Simulation summary

When ZnCu2SiTe2Se2 in Fmm2 is calculated with r2SCAN+rVV10, the ΔHf is -0.31 eV/atom.
When CuCsSe2 in P21/c is calculated with r²SCAN, the ΔHf is -0.68 eV/atom.
When SnTe5 in C2 is calculated with r2SCAN+rVV10, the ΔHf is -0.04 eV/atom.
When Sc3Pd2In3 in P-62m is calculated with r²SCAN, the ΔHf is -0.76 eV/atom.
When AuNaGe in Imm2 is calculated with r²SCAN, the ΔHf is -0.33 eV/atom.
When BeAl2SiN4 in Pmn21 is calculated with r²SCAN, the ΔHf is -1.49 eV/atom.
We ran r²SCAN on Li3ZnAl2 in I41/amd and found that its ΔHf is -0.24 eV/atom.
When LaGeSbO6 in P312 is calculated with r²SCAN, the ΔHf is -2.36 eV/atom.
We ran r²SCAN on HgAg2SiSe4 in I-4 and found that its ΔHf is -0.32 eV/atom.
When ordered BeTe0.6Se0.4 in C2 is calculated with r²SCAN, the ΔHf is -0.63 eV/atom.
We ran r²SCAN on Sb3O3S in R-3 and found that its ΔHf is -0.90 eV/atom.
When barium hexafluorostannate in R-3 is calculated with rev-vdW-DF2, the ΔHf is -3.19 eV/atom.
When Sn2NiSr in Cmcm is calculated with r2SCAN+rVV10, the ΔHf is -0.55 eV/atom.
When La4SiO2 in R-3m is calculated with r²SCAN, the ΔHf is -1.78 eV/atom.
When AlPtMn in P-62m is calculated with r²SCAN, the ΔHf is -0.69 eV/atom.
We ran r²SCAN on Mo2Hf2C3 in C2/m and found that its ΔHf is -0.63 eV/atom.
When Al3CuP2Se2 in P-4m2 is calculated with r²SCAN, the ΔHf is -0.74 eV/atom.
When CuAu-type In0.5Ga0.5P is calculated with B3LYP, the ΔHf is -0.44 eV/atom.
We ran r2SCAN+rVV10 on Y3HgTe2 in Immm and found that its ΔHf is -1.25 eV/atom.
We ran r²SCAN on Nb2SbS2 in P21/m and found that its ΔHf is -0.92 eV/atom.
When ZrSi2O6 in C2/c is calculated with r2SCANh, the ΔHf is -3.24 eV/atom.
We ran r2SCAN+rVV10 on Sn3SrTe4 in Pm and found that its ΔHf is -0.70 eV/atom.
When KNbO8P2 in P21/c is calculated with r²SCAN, the ΔHf is -2.59 eV/atom.
We ran r²SCAN on LiScO2 in R-3m and found that its ΔHf is -3.20 eV/atom.
When CuMn2P3O12 in P-1 is calculated with r²SCAN, the ΔHf is -2.06 eV/atom.
We ran r²SCAN on Sc2Si in Cmcm and found that its ΔHf is -0.62 eV/atom.
When Sn4Rh6B in P63/mmc is calculated with r²SCAN, the ΔHf is -0.51 eV/atom.
We ran r²SCAN on PZT 40/60 in Cmm2 and found that its ΔHf is -2.61 eV/atom.
We ran r2SCAN+rVV10 on Sb4Te2Se in R-3m and found that its ΔHf is -0.14 eV/atom.
When V2TaC in I4/mmm is calculated with r²SCAN, the ΔHf is -0.46 eV/atom.
When Cs6SiS4 in P63mc is calculated with GGA-PBEsol, the ΔHf is -0.94 eV/atom.
We ran r2SCAN+rVV10 on rhombohedral zinc indium sulfide in R3m and found that its ΔHf is -0.76 eV/atom.